DFT results

Q: What does DFT (r2SCAN) give for AgPS3 in C2/m?
A: The B_0 is 17 GPa.

Q: What does DFT (r2SCAN) give for La4RuAg in F-43m?
A: The unscreened intraband plasma energy is 1.21 eV, the energy of the lowest plasmon mode is 10.13 eV, the plasmonic FOM (−Re ε/Im ε) at 633 nm is 0.29, the solar energy absorption of an opaque layer is 36 %, the visible light transmission (VLT) through a 10 nm film is 23 % and the mean imaginary part of the interband dielectric function from 800 to 2500 nm is 57.

Task: estimate the DFT (r2SCAN) result for Mg5Pd2Zn in Pbam.
Answer: palladium 4d occupation number per atom 9.7, centroid of the occupied Pd 4d PDOS (E_F = 0) -3.14 eV, zinc 3d occupation number per atom 10 and centroid of the occupied Zn 3d PDOS (E_F = 0) -7.69 eV

Task: estimate the DFT (r2SCAN) result for YPt7Sb2P2 in I4/mmm.
Answer: average Bader charge of Y 1.79 e, average Bader charge of Pt -0.53 e, average Bader charge of Sb 0.66 e and average Bader charge of P 0.30 e

Q: What does DFT (r2SCAN) give for YTiIr in P4/nmm?
A: The ΔE_f is -0.78 eV/atom.

Q: What does DFT (r2SCAN) give for Lu3Cu3Ga8 in Immm?
A: The elastic tensor component C11 is 179 GPa, the elastic tensor component C12 is 82.7 GPa, the elastic tensor component C13 is 54.2 GPa, the elastic tensor component C22 is 118 GPa, the elastic tensor component C23 is 75.5 GPa and the elastic tensor component C33 is 166 GPa.

Q: What does DFT (r2SCAN) give for ScFeZn in Imma (remark: metallic, and in good metals electrons carry most of the heat)?
A: The Pugh's ductility index (B/G) is 1.93, the longitudinal sound velocity v_L is 5.26 km/s, the transverse speed of sound is 2.92 km/s, the mean sound speed is 3.25 km/s, the T_D is 386 K and the κ_L,min is 0.99 W/m·K.

Task: estimate the r²SCAN shifted to the HSE06 gap result for Na2P2S6 in P2_1/m.
Answer: long-wavelength refractive index 2.09, electronic part of the relative permittivity (ε_el) 4.36, 589 nm refractive index 2.18, birefringence Δn at long wavelengths 0.217, Δn(589 nm) 0.254 and Abbe coefficient 16